Computed values

Calculations on MgCdS₂ (R3̄m) with DFT (r2SCAN) yield a rms displacement along one axis at 298 K (Mg) of 0.101 Å, a rms displacement along one axis at 298 K (Cd) of 0.099 Å and a rms displacement along one axis at 298 K (S) of 0.091 Å.
Calculations on holes in Ga4As3P (P-43m) with PBEsol on HSE06 bands with spin–orbit coupling yield a density of states mass of all valleys at 300 K of 0.63 m_e, an effective density of states at 300 K of 1.3 ×10¹⁹ per cm³, a modelled Seebeck coefficient at 1e18 per cm3 at 300 K of 380 μV/K, a modelled highest power factor at 300 K of 22 μW/(cm K²), an electronic permittivity of 10.6 and a static permittivity of 12.6.
With DFT (r2SCAN), we obtain for AgBiW₂O₈ (I4̄) (at 300 K) a lattice thermal conductivity (a) of 1.1 W/(m K), a lattice thermal conductivity (b) of 1.1 W/(m K) and a lattice thermal conductivity (c) of 1.0 W/(m K).
With DFT (r2SCAN), we obtain for KNaReH9 (Pnma) a rms displacement at 298 K (Re, a) of 0.109 Å, a rms displacement at 298 K (Re, b) of 0.108 Å, a rms displacement at 298 K (Re, c) of 0.111 Å, a rms displacement at 298 K (H, a) of 0.198 Å, a rms displacement at 298 K (H, b) of 0.189 Å and a rms displacement at 298 K (H, c) of 0.203 Å.
Calculations on Cu2HgSiSe2S2 (Fmm2) with DFT (r2SCAN) yield a static dielectric constant of 14.9.
With DFT (r2SCAN), we obtain for chalcopyrite AgInS2 (I-42d) a static dielectric constant of 9.7.
Calculations on SrS₂O₆ (R3) with r2SCAN+rVV10 and r2SCAN (remark: signs depend on the cell's orientation) yield a piezoelectric stress coefficient (e11) of 0.00 C/m², a piezoelectric stress coefficient (e14) of 0.00 C/m², a piezoelectric stress coefficient (e15) of -0.01 C/m², a piezoelectric stress coefficient (e22) of 0.14 C/m², a piezoelectric stress coefficient (e31) of -0.03 C/m² and a piezoelectric stress coefficient (e33) of -0.08 C/m².
With DFT (r2SCAN), we obtain for YNbO₄ (P2/c) (at 600 K) a cubic forces at classical thermal displacements percent of harmonic of 20, a four phonon percent of heat carrying phonons scattering of 9 and a tunnelling percent of conductivity of 18.